Computed values

Ba<sub>9</sub>Si<sub>12</sub>O<sub>15</sub>(CN<sub>2</sub>)<sub>6</sub>N<sub>8</sub> in P1 by PBE0 -> calculated VBM–CBM gap 5.7 eV
Ni<sub>2</sub>GaGe in Fm-3m, spin-orbit: if heavy by anisotropic Eliashberg theory in r2SCAN -> anisotropic Eliashberg T<sub>c</sub> (r2SCAN, with any spin-orbit correction) 4.5 K
V<sub>2</sub>Mn<sub>5</sub>Co<sub>2</sub>Ga<sub>3</sub> in I-4m2 by r²SCAN -> mean atomic volume 13 Å3/atom
Ba<sub>4</sub>Zn<sub>4</sub>Sn<sub>19</sub> in I-43m, temperature: 300 by Boltzmann equation in PET-MAD, on a structure that the potential relaxed and DFT didn't -> proportion of lattice thermal conductivity due to interband phonon tunnelling at 300 K (Boltzmann transport, machine-learned interatomic potential) 51.00 %, fraction of the scattering of heat-carrying phonons arising from four-phonon (4ph) processes at 300 K in a Boltzmann transport calculation with a machine learning interatomic potential (MLIP) 25.0 %, phonon MFP at 50% of cumulative κ<sub>L</sub> at 300 K from the Boltzmann transport equation with an MLIP 1.9 nm, κ<sub>L</sub> along a at 300 K (MLIP, BTE) 0.28 W/m·K, MLIP-based phonon thermal conductivity in the b direction at 300 K from Boltzmann transport theory 0.28 W/m·K, c-axis lattice thermal conductivity at 300 K from the Boltzmann transport equation with a machine-learned potential 0.28 W/m·K
ZnNi(BO<sub>3</sub>)<sub>2</sub> in R-3 by r²SCAN -> ρ 4.71 g/cm³, energy above the convex hull of competing phases 75 meV/atom, cohesive energy 5.40 eV/atom
CsAsO<sub>3</sub> in P-42<sub>1</sub>c, temperature: 300 by Boltzmann equation in r2SCAN -> lattice thermal conductivity (κ<sub>xx</sub> + κ<sub>yy</sub> + κ<sub>zz</sub>)/3 at 300 K in r2SCAN 0.48 W/m·K, lowest principal lattice thermal conductivity at 300 K from the phonon Boltzmann equation with r2SCAN force constants 0.42 W/m·K, ratio of maximum to minimum directional lattice thermal conductivity at 300 K from the Boltzmann transport equation with the r2SCAN functional 1.21, ⟨Γ/ω⟩ (phonon BTE, r2SCAN, 300 K) 7.40 %, off-diagonal fraction κ<sub>OD</sub>/κ<sub>L</sub> at 300 K (BTE, r2SCAN) 47.00 %
YZr<sub>2</sub>N<sub>3</sub> in P-3m1 by GGA-PBEsol -> modulus of rigidity (G) 153 GPa, E 376 GPa
murdochite-type PbCu<sub>6</sub>O<sub>8</sub> by r2SCAN+U -> maximum magnetic moment on an individual atom 0.62 μ_B, saturation magnetic polarisation J<sub>s</sub> 0.00 T, energy gain of the FM state over the most stable alternative spin configuration -51.6 meV per magnetic atom
Ag<sub>4</sub>SO<sub>4</sub> in I-42m by r²SCAN -> modulus of rigidity (G) 17 GPa, E 48 GPa
AgSbTe3 in R-3m by r2SCAN+D4 -> ΔE<sub>f</sub> -0.1 eV/atom
HfZrCl<sub>8</sub> in C2 by r2SCAN+rVV10 -> net magnetization 0.0 Bohr magnetons per atom
La<sub>3</sub>ThO<sub>5</sub>N in P-3m1 by HSE -> electronic dielectric constant 4.68, frequency of the lowest Γ-point optical mode 60 cm-1, maximum phonon frequency ω<sub>max</sub> at Γ (with NAC) 639 cm-1